{"formula": "a-In-Zn-O (cation ratio In:Zn = 1:5)", "case": "Zn atom (bonded to 4 O; 3.21 Å from the defect) at an O vacancy (charge 0; the missing O was bonded to 2 In and 2 Zn; nearest metals In at 1.7 Å, Zn at 1.9 Å, Zn at 2.1 Å, In at 2.9 Å and Zn at 3.2 Å)", "xc": "r2SCAN", "remark": "such values missed their lab check; a learned potential made the glass; it may ionize in a larger cell", "⁶⁷Zn quadrupolar coupling constant C_Q [MHz]": 16.2, "EFG tensor asymmetry": 0.76}
{"formula": "a-In-Zn-O (cation ratio In:Zn = 1:3)", "case": "Zn atom (bonded to 4 O; 3.33 Å from the defect) at an O vacancy (charge +2; the missing O was bonded to 4 Zn; nearest metals Zn at 1.9 Å, Zn at 2.1 Å, Zn at 2.4 Å, Zn at 2.9 Å and Zn at 2.9 Å)", "xc": "r2SCAN", "remark": "such values missed their lab check; a learned potential made the glass", "⁶⁷Zn quadrupolar coupling constant C_Q [MHz]": -6.3, "EFG tensor asymmetry": 0.85}
{"formula": "amorphous InGaZnO_x (In/Ga/Zn molar ratio 1/4/1)", "case": "Zn atom (neighbours O at 1.92, 1.96 and 2.05 Å; H at 1.83 Å; nearest metal Ga at 2.61 Å; 1.83 Å from the defect) at an O vacancy holding one H (charge -1; as H on metal; the missing O was bonded to 1 In, 1 Ga and 2 Zn; nearest metals Zn at 1.9 Å, Zn at 2.0 Å, Ga at 2.2 Å, In at 2.2 Å and Ga at 3.4 Å)", "xc": "HSE06 on r2SCAN geometries", "remark": "such values missed their lab check; a learned potential made the glass; metals trap two of the electrons, and in HSE06 such forms are almost never as stable as charge +1; includes a lasting rearrangement of the glass", "⁶⁷Zn quadrupolar coupling constant C_Q [MHz]": -14.4, "EFG tensor asymmetry": 0.82}
{"formula": "amorphous Ga-Zn oxide (Ga:Zn = 1:5)", "case": "Zn atom (bonded to 5 O; 2.63 Å from the defect) at interstitial H (charge -1; as a hydroxyl; nearest metals Zn at 2.4 Å, Zn at 2.5 Å, Zn at 2.6 Å, Zn at 2.6 Å and Zn at 2.8 Å)", "xc": "LAK on r2SCAN geometries", "remark": "such values missed their lab check; a learned potential made the glass; it may ionize in a larger cell; metals trap two of the electrons, and in HSE06 such forms are almost never as stable as charge +1; includes a lasting rearrangement of the glass", "⁶⁷Zn quadrupolar coupling constant C_Q [MHz]": 13.9}
{"formula": "amorphous In-Ga-Zn oxide (In:Ga:Zn = 2:3:1)", "case": "Zn atom (bonded to 4 O at 1.95 to 2.05 Å), defect-free, quenched sample 7", "xc": "LAK on r2SCAN geometries", "remark": "such values missed their lab check; a learned potential made the glass", "⁶⁷Zn quadrupolar coupling constant C_Q [MHz]": -11.6}
{"formula": "a-Ga-Zn-O (cation ratio Ga:Zn = 1:2)", "case": "Zn atom (bonded to 3 O; to 4 O without the defect; 2.18 Å from the defect) at an O vacancy (charge 0; the missing O was bonded to 1 Ga and 3 Zn; nearest metals Zn at 1.5 Å, Ga at 1.7 Å, Zn at 2.2 Å, Zn at 2.2 Å and Zn at 3.3 Å)", "xc": "r2SCAN", "remark": "such values missed their lab check; a learned potential made the glass", "⁶⁷Zn quadrupolar coupling constant C_Q [MHz]": 28.8, "EFG tensor asymmetry": 0.48}
{"formula": "amorphous In-Zn oxide (In:Zn = 5:1)", "case": "Zn atom (bonded to 5 O at 1.93 to 2.36 Å), defect-free, quenched sample 3", "xc": "r2SCAN with semicore states", "remark": "such values missed their lab check; a learned potential made the glass", "⁶⁷Zn quadrupolar coupling constant C_Q [MHz]": 17.4}
{"formula": "amorphous InGaZnO_x (In/Ga/Zn molar ratio 5/1/6)", "case": "Zn atom (bonded to 4 O at 1.92 to 2.03 Å) (the higher in coupling of 2 such), defect-free, quenched sample 6", "xc": "r2SCAN with semicore states", "remark": "such values missed their lab check; a learned potential made the glass", "⁶⁷Zn quadrupolar coupling constant C_Q [MHz]": 12.7}
{"formula": "amorphous InGaZnO_x (In/Ga/Zn molar ratio 2/1/3)", "case": "Zn atom (bonded to 4 O; 3.68 Å from the defect) at an O vacancy holding one H (charge -1; as H on metal; the missing O was bonded to 2 In and 2 Zn; nearest metals In at 2.2 Å, In at 2.3 Å, Zn at 2.4 Å, Ga at 2.9 Å and Zn at 3.0 Å)", "xc": "r2SCAN", "remark": "such values missed their lab check; a learned potential made the glass; it may ionize in a larger cell; metals trap two of the electrons, and in HSE06 such forms are almost never as stable as charge +1; the sign means little, as η is near 1", "⁶⁷Zn quadrupolar coupling constant C_Q [MHz]": -12.0, "EFG tensor asymmetry": 0.92}
{"formula": "a-InGaZnO4 model prepared by cooling at 3 K/ps", "case": "Zn atom (bonded to 4 O; 2.49 Å from the defect) at an O vacancy holding two H (charge +2; as one H on metal and a hydroxyl; the missing O was bonded to 2 In and 2 Zn; nearest metals In at 2.1 Å, In at 2.1 Å, Zn at 2.2 Å, Zn at 2.5 Å and Ga at 3.4 Å)", "xc": "r2SCAN", "remark": "such values missed their lab check; a learned potential made the glass", "⁶⁷Zn quadrupolar coupling constant C_Q [MHz]": 48.6, "EFG tensor asymmetry": 0.53}
{"formula": "amorphous InGaZnO_x (In/Ga/Zn molar ratio 3/1/1)", "case": "Zn atom (bonded to 5 O at 1.92 to 2.23 Å), defect-free, quenched sample 7", "xc": "r2SCAN with semicore states", "remark": "such values missed their lab check; a learned potential made the glass", "⁶⁷Zn quadrupolar coupling constant C_Q [MHz]": -28.2}
{"formula": "a-In-Zn-O (cation ratio In:Zn = 1:2)", "case": "Zn atom (bonded to 4 O; 3.80 Å from the defect) at an O vacancy holding one H (charge -1; as H on metal; the missing O was bonded to 3 Zn; nearest metals Zn at 1.7 Å, Zn at 1.7 Å, Zn at 2.8 Å, Zn at 3.1 Å and In at 3.1 Å)", "xc": "r2SCAN", "remark": "such values missed their lab check; a learned potential made the glass; it may ionize in a larger cell; metals trap two of the electrons, and in HSE06 such forms are almost never as stable as charge +1; includes a lasting rearrangement of the glass", "⁶⁷Zn quadrupolar coupling constant C_Q [MHz]": -14.6, "EFG tensor asymmetry": 0.60}
{"formula": "a-Ga-Zn-O (cation ratio Ga:Zn = 2:1)", "case": "Zn atom (bonded to 5 O at 1.96 to 2.23 Å), defect-free, quenched sample 3", "xc": "r2SCAN with semicore states", "remark": "such values missed their lab check; a learned potential made the glass", "⁶⁷Zn quadrupolar coupling constant C_Q [MHz]": 23.9}
{"formula": "a-In-Zn-O (cation ratio In:Zn = 2:1)", "case": "Zn atom (bonded to 4 O; 3.78 Å from the defect) at an O vacancy holding one H (charge +1; as H on metal; the missing O was bonded to 3 In; nearest metals In at 1.7 Å, In at 2.0 Å, In at 3.3 Å, Zn at 3.5 Å and In at 3.6 Å)", "xc": "HSE06 on r2SCAN geometries", "remark": "such values missed their lab check; a learned potential made the glass; includes a lasting rearrangement of the glass", "⁶⁷Zn quadrupolar coupling constant C_Q [MHz]": 17.2}
{"formula": "a-Ga-Zn-O (cation ratio Ga:Zn = 1:1)", "case": "Zn atom (bonded to 4 O at 1.94 to 1.99 Å), defect-free, quenched sample 7", "xc": "r2SCAN with semicore states", "remark": "such values missed their lab check; a learned potential made the glass; the sign means little, as η is near 1", "⁶⁷Zn quadrupolar coupling constant C_Q [MHz]": -6.6}
{"formula": "amorphous InGaZnO_x (In/Ga/Zn molar ratio 1/1/4)", "case": "Zn atom (bonded to 4 O at 1.91 to 2.14 Å), defect-free, quenched sample 6", "xc": "r2SCAN with semicore states", "remark": "such values missed their lab check; a learned potential made the glass", "⁶⁷Zn quadrupolar coupling constant C_Q [MHz]": -22.1}